{"compound": "BaSi2Zn6", "space_group": "No. 123", "method": "PBEsol", "electronic density of states near the Fermi level (within about 0.4 eV) [states/eV per atom]": 0.264}
{"compound": "ordered GaAs0.5Sb0.5 (100)", "space_group": "No. 4", "system": "film 11.4 angstroms in thickness", "method": "r2SCAN+SOC", "electronic density of states near the Fermi level (within about 0.2 eV) [states/eV per atom]": 0.203}